Calculated properties

| Crystal | Symmetry | Case | Theory | Remark | Surface energy σ [J/m^2] | experimental value |
|---|---|---|---|---|---|---|
| GeBrF3 | No. 36 | (011) surface plane | r²SCAN+rVV10 | - | 0.12 | - |
| K2CuCl5 | I4mm | (312) surface | r²SCAN+rVV10 | may be polar | 0.27 | - |
| diamond-cubic Ge | Fd-3m | (110) surface | r²SCAN | - | 1.21 | Ge (Fd-3m): surface energy = 1.06 J/m² ({111} implied) |
| BeHg2Te3 | No. 36 | (110) surface plane | r²SCAN+rVV10 | - | 0.30 | - |
| Bi3YS6 | No. 148 | (10-10) surface plane | r²SCAN+rVV10 | - | 0.44 | - |
| GaAg2NaF6 | No. 14 | (11-1) surface plane | r²SCAN | - | 0.52 | - |
| Al2Ga4O9 | No. 165 | (0001) surface plane | r²SCAN | - | 1.20 | - |
| Bi3SrO6 | No. 148 | (01-12) surface plane | r²SCAN | - | 0.20 | - |
| B1 rubidium bromide | - | (100) surface plane | r²SCAN | - | 0.12 | - |
| Cd3Mg2Se5 | No. 119 | (001) surface plane | r²SCAN+rVV10 | - | 0.61 | - |
| In3AsSe3 | No. 160 | (21-31) surface plane | r²SCAN+rVV10 | - | 0.38 | - |
| K3BP2 | No. 15 | (010) surface plane | r²SCAN | - | 0.26 | - |